[r2SCAN+rVV10] thallium manganese hafnium telluride (Tl₃Mn₂HfTe₆) [C2/m]: nearest neighbours (Mn–Te) = 2.88 Å, nearest neighbours (Hf–Te) = 2.89 Å, nearest neighbours (Tl–Te) = 3.33 Å
[r²SCAN] VCoP [P21/m]: nearest neighbours (Co–P) = 2.18 Å, nearest neighbours (V–P) = 2.36 Å
[r²SCAN] iron copper phosphide (FeCuP) [P4/nmm]: nearest neighbours (Fe–P) = 2.24 Å, nearest neighbours (Cu–P) = 2.26 Å
[r2SCAN+rVV10] Ba4H4ICl3 [P4mm]: nearest neighbours (Ba–H) = 2.62 Å, nearest neighbours (Ba–Cl) = 3.12 Å, nearest neighbours (Ba–I) = 3.48 Å
[r2SCAN+rVV10] Ba3In2Sb4 [Pnnm]: nearest neighbours (In–Sb) = 2.85 Å, nearest neighbours (Ba–Sb) = 3.41 Å
[r2SCAN+U] cesium cobalt plutonium bromide (CsCo₂PuBr₈) [R3̄]: nearest neighbours (Co–Br) = 2.35 Å, nearest neighbours (Pu–Br) = 2.90 Å, nearest neighbours (Cs–Br) = 4.00 Å
[r²SCAN] CeScSi3 [Cmcm]: nearest neighbours (Si–Si) = 2.32 Å, nearest neighbours (Sc–Si) = 2.73 Å, nearest neighbours (Ce–Si) = 3.05 Å
[r²SCAN] intermetallic La₂YMgCo [P4/mmm]: nearest neighbours (La–Co) = 2.60 Å, nearest neighbours (Y–Co) = 2.80 Å, nearest neighbours (Y–Mg) = 3.67 Å
[r2SCAN+U] NaLaCoWO₆ [P2₁]: nearest neighbours (W–O) = 1.81 Å, nearest neighbours (Co–O) = 2.06 Å, nearest neighbours (La–O) = 2.39 Å, nearest neighbours (Na–O) = 2.39 Å
[r²SCAN] intermetallic Ba₂Au₄InAl₃ [P4̄m2]: nearest neighbours (Au–Al) = 2.61 Å, nearest neighbours (Au–In) = 2.79 Å, nearest neighbours (Ba–Au) = 3.50 Å
[r2SCAN+rVV10] Ba3Ag4Bi4 [Immm]: nearest neighbours (Ag–Ag) = 2.83 Å, nearest neighbours (Ag–Bi) = 2.93 Å, nearest neighbours (Ba–Bi) = 3.46 Å
[r2SCAN+rVV10] C₄H₉NO₂ [C2/c]: nearest neighbours (H–N) = 1.04 Å, nearest neighbours (C–H) = 1.09 Å, nearest neighbours (C–O) = 1.25 Å, nearest neighbours (C–N) = 1.50 Å
[r2SCAN+rVV10] cesium barium cadmium chloride (Cs₂BaCdCl₆) [Fm3̄m]: nearest neighbours (Cd–Cl) = 2.60 Å, nearest neighbours (Ba–Cl) = 2.95 Å, nearest neighbours (Cs–Cl) = 3.93 Å
[r²SCAN] Rh2Pt8Zn [C2/m]: nearest neighbours (Pt–Pt) = 2.71 Å, nearest neighbours (Pt–Zn) = 2.72 Å, nearest neighbours (Rh–Pt) = 2.72 Å
[r2SCAN+rVV10] rubidium copper mercury iodide (RbCuHg₂I₆) [P1]: nearest neighbours (Cu–I) = 2.53 Å, nearest neighbours (Hg–I) = 2.68 Å, nearest neighbours (Rb–I) = 3.57 Å
[r²SCAN] CaBiGaB₂O₇ [Cmm2]: nearest neighbours (B–O) = 1.41 Å, nearest neighbours (Ga–O) = 1.83 Å, nearest neighbours (Bi–O) = 2.34 Å, nearest neighbours (Ca–O) = 2.36 Å
[r²SCAN] BaSrPtO4 [I4mm]: nearest neighbours (Pt–O) = 2.02 Å, nearest neighbours (Sr–O) = 2.51 Å, nearest neighbours (Ba–O) = 2.54 Å
[r2SCAN+U] double perovskite Sr₂MnReO₆: nearest neighbours (Re–O) = 1.89 Å, nearest neighbours (Mn–O) = 2.12 Å, nearest neighbours (Sr–O) = 2.53 Å
[r²SCAN] magnesium palladium arsenide (MgPdAs) [P4/nmm]: nearest neighbours (Pd–As) = 2.63 Å, nearest neighbours (Mg–As) = 2.66 Å
[r²SCAN] yttrium rhodium antimonide (Y₂Rh₃Sb) [P6₃/mmc]: nearest neighbours (Rh–Sb) = 2.67 Å, nearest neighbours (Y–Rh) = 3.03 Å
[r²SCAN] intermetallic TaW [Cmme]: nearest neighbours (W–W) = 2.70 Å, nearest neighbours (Ta–W) = 2.78 Å
[r²SCAN] intermetallic La₁₅Rh₅Cd₂ [R3m]: nearest neighbours (La–Rh) = 2.81 Å, nearest neighbours (Cd–Cd) = 3.17 Å, nearest neighbours (La–Cd) = 3.46 Å
[r²SCAN] zirconium vanadium nickel phosphide (Zr₄VNi₄P₄) [I4/m]: nearest neighbours (Ni–P) = 2.28 Å, nearest neighbours (V–P) = 2.65 Å, nearest neighbours (Zr–P) = 2.66 Å
[r²SCAN] YPd7Au4 [P-1]: nearest neighbours (Pd–Au) = 2.80 Å, nearest neighbours (Y–Pd) = 2.83 Å
[r2SCAN+U+rVV10] MnAsF₂ [Pm]: nearest neighbours (Mn–F) = 2.12 Å, nearest neighbours (As–As) = 2.33 Å
[r²SCAN] Y3AlC [Pm-3m]: nearest neighbours (Y–C) = 2.44 Å, nearest neighbours (Y–Al) = 3.46 Å
[r2SCAN+rVV10] sodium lanthanum actinium selenide (Na₃La₂AcSe₆) [C2/m]: nearest neighbours (La–Se) = 3.02 Å, nearest neighbours (Na–Se) = 3.03 Å, nearest neighbours (Ac–Se) = 3.09 Å
[r2SCAN+rVV10] C₂₄H₃₆N₂O₄S₂ [P1̄]: nearest neighbours (C–H) = 1.08 Å, nearest neighbours (C–C) = 1.39 Å, nearest neighbours (O–S) = 1.44 Å, nearest neighbours (C–N) = 1.47 Å
[r²SCAN] Li2CaMgCl6 [R3]: nearest neighbours (Li–Cl) = 2.46 Å, nearest neighbours (Mg–Cl) = 2.50 Å, nearest neighbours (Ca–Cl) = 2.69 Å
[r²SCAN] tetragonal SrCuO₂: nearest neighbours (Cu–O) = 1.95 Å, nearest neighbours (Sr–O) = 2.61 Å
[r2SCAN+U] uranium neptunium oxide (UNpO₄) [R3̄m]: nearest neighbours (Np–O) = 2.35 Å, nearest neighbours (U–O) = 2.36 Å
[r²SCAN] intermetallic TbPd₂Ga [Pnma]: nearest neighbours (Pd–Ga) = 2.53 Å, nearest neighbours (Tb–Ga) = 2.99 Å